Simulation summary

Calculations on K3NaCu2P2 (space group Pm) with r2SCAN yield an E_hull of 18 meV atom⁻¹, a cohesion energy of 2.70 eV atom⁻¹ and a density of 2.78 g/cm3.